LDA+U predicts that MgPdO3 in R-3 has a calculated Eg of 1.60 eV. DFT (PBEsol) gives the Ru2Si(100) surface in No. 12 (thickness t = 14.6 Å) a calculated Eg of 0.00 eV. hybrid DFT (HSE06) predicts that RbScF2Cl2 in P4/mmm has a calculated Eg of 6.08 eV. HISS predicts that the (10-10) surface of IrAl2 in P-62m (18.4 Å film) has a calculated Eg of 0.00 eV. hybrid DFT (HSE06) gives TlHF2 in I4/mcm a calculated Eg of 4.84 eV. DFT (PBEsol) predicts that NiCoZr2 in No. 11 has a calculated Eg of 0.00 eV. DFT (r2SCAN) predicts that the TlHoS2(11-20) surface in No. 166 (thickness t = 4.0 Å) (remark: not the ground state) has a calculated Eg of 1.56 eV. PBEsol+DMFT predicts that a (110)-cut slab of AuSc (approximately 14 Å thick, with Mn on the outermost Sc sites) has a calculated Eg of 0.00 eV. hybrid DFT (HSE06) predicts that the Zn3Cu2(100) surface in No. 43 (thickness t = 6.5 Å) has a calculated Eg of 0.00 eV. DFT (r2SCAN) predicts that Ba2SiTe4 in No. 11 has a calculated Eg of 1.51 eV. HSE12s gives Al2Ag2Sr in No. 129 a calculated Eg of 0.00 eV. r2SCAN+D3(BJ)+SOC predicts that the MoNbHf2C4(11-20) surface in No. 160 (thickness t = 6.4 Å) has a calculated Eg of 0.00 eV. DFT (PBEsol) predicts that Zr6BSb2 in P-62m has a calculated Eg of 0.00 eV. hybrid DFT (HSE06) predicts that Ga3In3N3PAs2 in No. 1 has a calculated Eg of 0.00 eV. HISS+SOC predicts that Ba2TeH2 in No. 139 has a calculated Eg of 2.40 eV. SOGGA gives Ga2In3As3Sb2 in No. 44 a calculated Eg of 0.00 eV. hybrid DFT (HSE06) gives the Au4HfSc(010) surface in No. 12 (thickness t = 7.0 Å) a calculated Eg of 0.00 eV. DFT (PBEsol) predicts that Cd2ZnPt3Y2 in No. 8 has a calculated Eg of 0.00 eV. HSE12 predicts that PtV2 in No. 139 has a calculated Eg of 0.00 eV. DFT (PBEsol) gives the (11-20) surface of Cs4ZnAs2 in R-3m (9.2 Å film) a calculated Eg of 0.43 eV. r2SCAN+SOC predicts that Zn2Cd3SeTe4 in No. 44 has a calculated Eg of 0.91 eV. r2SCAN+rVV10 gives the Ni3W(10-10) surface in No. 194 (thickness t = 8.7 Å) a calculated Eg of 0.00 eV. AK13 gives In4SiGeS10 in No. 1 a calculated Eg of 2.77 eV. HISS gives In4AuIrSr2 in No. 38 a calculated Eg of 0.00 eV. hybrid DFT (HSE06) gives a (100)-cut slab of InPtRhSc (with a thickness of about 11 Å) a calculated Eg of 0.00 eV. hybrid DFT (HSE06) gives a (10-10) film of TaAu5 (about 13 Å thick ({11-20} on the underlying hexagonal axes), with Cu for the outermost Au) a calculated Eg of 0.00 eV. HISS gives a (100)-cut slab of AlInO3 (~10 Å thick, indexed on the ordered crystal's axes) a calculated Eg of 4.24 eV. hybrid DFT (HSE06) predicts that C3Sn3Si2 in No. 8 has a calculated Eg of 0.85 eV. HSEsol gives Mn3Ge in No. 223 a calculated Eg of 0.00 eV. As measured, Mn3Ge (phase not stated) has a band gap of 0 eV (a metal, no gap). HISS predicts that the (110) surface of Sc5Co4Cu in P4/mmm (8.7 Å film) has a calculated Eg of 0.00 eV. hybrid DFT (HSE06) gives the (110) surface of CrMnRuSb in F-43m (4.3 Å film) a calculated Eg of 0.00 eV. DFT (r2SCAN) gives RbNaMgO2 in C2/c a calculated Eg of 3.44 eV.